PBEsol gives the band of the symmetric C-H stretch of CH3 bonded to N (6 modes per cell) at the reacting site after the step Mg-O-H* + Hf(NMe2)4 → Mg-O-Hf(NMe2)3* + HNMe2 (earlier: MgCp2 binds at O-H and loses Cp as CpH, then H2O replaces the grafted group's Cp with OH, releasing CpH) on α-cristobalite SiO2(101) with a single-silanol density of 4.9 nm⁻² (1.6 nm² supercell) (remark: the product may have lower forms) a bond length averaged over the stretching bonds of 1.111 Å.